Q: What does r²SCAN give for fluorite-type CoSi2 (Fm-3m)?
A: The room-temperature resistivity is 8.9 μΩ cm.
In experiments on it, the resistivity is 15 μΩ cm (fluorite, 298 K, approximate).

Q: What does HISS give for LaPrPt10 (Immm)?
A: The magnetic moment per atom is 0.13 μ_B/atom.

Task: estimate the PBE0 result for YLuVAsO8 (I-4m2).
Answer: calculated band gap 5.82 eV

Task: estimate the rVV10 result for InBi5S2Se2Te5 (Cm).
Answer: volume 32.8 A^3/atom

Q: What does HISS give for RbLiCdF6 (P312) (remark: doubtful: the run may have ended in a false, metastable or unconverged electronic or spin state; without LO-TO splitting)?
A: The ω_max(Γ) is 476 1/cm.

Task: estimate the MACE-MPA-0+D3(BJ) (machine-learned potential) result for LiThNSe (R-3m) (+2.25% shear strain between [11-20] and [1-100]).
Answer: wavenumber of the lowest-lying optical phonon at the Brillouin zone centre (negative if imaginary) 82.03 1/cm

Task: estimate the GGA-PBEsol result for La3Au3Bi2SbH3 (R3) (remark: without LO-TO splitting).
Answer: ω_max(Γ) 1387 1/cm

Task: estimate the r²SCAN result for Li3NbO4 (C2/m).
Answer: formation energy -2.57 eV atom⁻¹